{"compound": "ZrC", "space_group": "Fm-3m", "system": "Ta solute, rich limits from the elemental reference phases or the onset of spontaneous vacancy formation, neglecting secondary compound phases", "method": "DFT-r2SCAN", "remark": "this method missed its lab check; this route is in doubt", "Q (V_Zr mechanism, equilibrium, Zr-rich, from the most stable site) [eV]": 12.65, "C-rich equilibrium activation enthalpy of diffusion via V_Zr, with its most stable site as the zero of energy [eV]": 11.51}